Simulation summary

Formula & System & Theory & Remark & Energy change on desorption of the etch product [eV] \\
\hline
clean a-Al2O3 & reaction Al(Me2amd)3* + 3 H* (on O) → Al vacancy holding 3 H + Al(Me2amd)3(g) (Me2amd = N,N'-dimethylacetamidinate) at a top Al atom (originally bonded to 3 O), A = 1.11 nm² per surface cell & HSE06-D3(BJ)//r2SCAN+rVV10 & not checked against measurements; a state may be metastable; crowded by its periodic images; one patch of a glass that a learned potential made & 3.06 \\
surface-fluorinated β-Ga2O3(010), 11.6 F nm⁻² & reaction Ga(acac)* + 2 F* → Ga vacancy + GaF2(acac)(g) at a top Ga atom (originally bonded to 3 F and 2 O), A = 1.37 nm² per surface cell & HSE06-D3(BJ)//r2SCAN+rVV10 & not checked against measurements; the surface is metastable, as it has a lower form & 4.36 \\
ScF3(100), fivefold site & reaction Sc(CO)2* + 3 F* → Sc vacancy + ScF3(CO)2(g) at a top Sc atom (originally bonded to 5 F), A = 1.62 nm² per surface cell & ωB97M-V//r2SCAN+rVV10 & not checked against measurements; a state may be metastable; the vacancy's form may be peculiar to r2SCAN+rVV10 & 4.61 \\
fluorinated (-111)-oriented slab of monoclinic HfO2 with 18.3 × 10¹⁴ fluorine atoms per cm² & reaction HfCl3* + F* → Hf vacancy + HfFCl3(g) at a top Hf atom (originally bonded to already come out onto the surface, 6.3 Å from its site, and has 6 F), 1.31 nm² supercell with the surface rebuilt & rev-vdW-DF2//r2SCAN+rVV10 & not checked against measurements; the surface has many rebuilt forms, and lower ones may exist; the surface is metastable, as it has a lower form & 2.10 \\
fluorinated (-111)-oriented slab of monoclinic HfO2 with 18.3 × 10¹⁴ fluorine atoms per cm² & reaction Hf(TMEDA)* + 4 F* → Hf vacancy + HfF4(TMEDA)(g) (TMEDA = tetramethylethylenediamine) at a top Hf atom (originally bonded to already come out onto the surface, 6.3 Å from its site, and has 6 F), 1.31 nm² supercell with the surface rebuilt & r2SCAN+rVV10 & not checked against measurements; the surface has many rebuilt forms, and lower ones may exist; the surface is metastable, as it has a lower form & 3.62 \\
α-AlF3(01-12) at the pentacoordinated surface site & reaction AlBr2* + F* → Al vacancy + AlFBr2(g) at a top Al atom (originally bonded to 5 F), A = 1.92 nm² per surface cell & RPBE//r2SCAN+rVV10 & not checked against measurements; a state may be metastable & 1.48 \\
six-coordinated surface site of GaF3(01-12) & reaction Ga(CH3)* + 2 F* → Ga vacancy + GaF2(CH3)(g) at a top Ga atom (originally bonded to 6 F), A = 2.01 nm² per surface cell & RPBE//r2SCAN+rVV10 & not checked against measurements; a state may be metastable & 1.76 \\
HfF4(100) facet & reaction Hf(HCOO)2* + 2 F* → Hf vacancy + HfF2(HCOO)2(g) at a top Hf atom (originally bonded to 6 F), A = 1.52 nm² per surface cell & HSE06-D3(BJ)//r2SCAN+rVV10 & not checked against measurements & 4.19 \\
NiCl2(10-14) facet & reaction Ni(CNCH3)2* + 2 Cl* → Ni vacancy + NiCl2(CNCH3)2(g) at a top Ni atom (originally bonded to 5 Cl), A = 1.44 nm² per surface cell & r2SCAN+rVV10 & not checked against measurements; another spin state is close in energy & 2.54 \\
CuCl2(001) facet & reaction Cu(dmae)2* → Cu vacancy + Cu(dmae)2(g) (dmae = 2-dimethylaminoethoxide) at a top Cu atom (originally bonded to 4 Cl), A = 1.67 nm² per surface cell & RPBE//r2SCAN+rVV10 & not checked against measurements; a ligand is more a radical than an anion; a lower magnetic state may exist; a state may be metastable; its electronic state is in doubt & 0.29 \\
MgCl2(10-14) facet & reaction Mg(CH3)* + Cl* → Mg vacancy + MgCl(CH3)(g) at a top Mg atom (originally bonded to 5 Cl), A = 1.56 nm² per surface cell & ωB97M-V//r2SCAN+rVV10 & not checked against measurements & 2.77 \\
ZrF4(-111) in the β phase & reaction ZrI* + 3 F* → Zr vacancy + ZrF3I(g) at a top Zr atom (originally bonded to 6 F), A = 1.80 nm² per surface cell & RPBE//r2SCAN+rVV10 & not checked against measurements & 0.36 \\
fluorinated wurtzite ZnO(10-10), with 11.9 F per nm² & reaction Zn(HCOO)* + F* → Zn vacancy + ZnF(HCOO)(g) at a top Zn atom (originally bonded to 4 F and 1 O), 1.34 nm² cell & r2SCAN+rVV10 & not checked against measurements; the surface is metastable, as it has a lower form & 2.86 \\
ZnF2(110) & reaction Zn(C2H5)* + F* → Zn vacancy + ZnF(C2H5)(g) at a top Zn atom (originally bonded to 5 F), 1.65 nm² cell & HSE06-D3(BJ)//r2SCAN+rVV10 & not checked against measurements; a state may be metastable & 2.15 \\
MgF2(110) facet & reaction Mg(CH3)2* → Mg vacancy + Mg(CH3)2(g) at a top Mg atom (originally bonded to 5 F), A = 1.58 nm² per surface cell & HSE06-D3(BJ)//r2SCAN+rVV10 & not checked against measurements & 3.04 \\
bare (111) facet of bixbyite-structured In2O3 & reaction In(CH3COO)3* + 3 H* (on O) → In vacancy holding 3 H + In(CH3COO)3(g) at a top In atom (originally bonded to 5 O), A = 1.78 nm² per surface cell & HSE06-D3(BJ)//r2SCAN+rVV10 & not checked against measurements; a state may be metastable & 3.93 \\
HfOF2 in the amorphous phase & reaction Hf(CH3)4* → Hf vacancy + Hf(CH3)4(g) at a top Hf atom (originally bonded to 6 F), A = 1.39 nm² per surface cell & r2SCAN+rVV10 & not checked against measurements; one site of one small amorphous model & 2.56 \\
SrF2(111) facet & reaction Sr(acac)* + F* → Sr vacancy + SrF(acac)(g) at a top Sr atom (originally bonded to 7 F), A = 1.29 nm² per surface cell & rev-vdW-DF2//r2SCAN+rVV10 & not checked against measurements & 5.26 \\
LaF3(0001) facet & reaction La* + 3 F* → La vacancy + LaF3(g) at a top La atom (originally bonded to 9 F), A = 1.33 nm² per surface cell & ωB97M-V//r2SCAN+rVV10 & not checked against measurements & 6.50 \\